| Crystal | Space group | System | Theory | Result |
|---|---|---|---|---|
| MgC2 | P4_2/mnm | biaxially strained by -0.75% in the (110) plane | GGA-PBEsol | hole effective mass (harmonic mean over directions) 1.411 m0; E(ε) − E(0) 0.980 meV/atom; ⟨σ∥⟩ (tension positive) -1.617 GPa |
| RbLi2BiCl6 | R-3 | - | HSE | electron effective mass m* 0.97 m0 |
| Ra2Sr2SiGe | P-4m2 | - | LDA | computed band gap Eg 0.0 eV |
| Ba3LaAg4 | R-3m | - | r²SCAN | density 6.365 g cm⁻³; mean NN distance 3.335 Å; a-axis lattice constant 5.628 Å; length of lattice vector c 28.02 Å; average distance from the Ba site to its 8 nearest neighbors 3.504 Å |
| Sr4Rh2Au2CN | I4/mmm | - | HSE | DOS within ~0.2 eV of EF 0.273 states/eV per atom; VRH shear modulus G 34.82 GPa; Hill-averaged Young's modulus 89.24 GPa; elastic constant C11 93.47 GPa; elastic constant C12 41.80 GPa; elastic constant C13 29.26 GPa |
| PtNi2Ga | I-4m2 | - | MS1 | DOS within ~0.2 eV of EF 1.328 states/eV per atom; average vF 2.135 10⁵ m/s |
| Y4PdCu2Zn | R-3m | - | GGA-PBEsol | DOS within ~0.2 eV of EF 0.612 states/eV per atom; VRH shear modulus G 36.94 GPa; Hill-averaged Young's modulus 96.11 GPa; elastic constant C11 130.6 GPa; elastic constant C12 57.33 GPa; elastic constant C13 53.40 GPa |
| SnFeH | Pmma | - | HSE | DOS within ~0.2 eV of EF 0.198 states/eV per atom; electron spin polarization in an energy window around EF 10.73 %; largest single-site spin moment (m_max) 2.061 μ_B |